When a Ga atom (bonded to 4 O; 3.49 Å from the defect) at interstitial H (charge +1; as a hydroxyl; nearest metals Ga at 2.4 Å, Ga at 2.6 Å, In at 2.7 Å, In at 2.8 Å and In at 2.8 Å) in a-InGaZnO4 is calculated with DFT (r2SCAN) (remark: such values missed their lab check; a learned potential made the glass), the ⁷¹Ga QCC (C_Q) is 18.4 MHz and the electric field gradient asymmetry parameter is 0.86.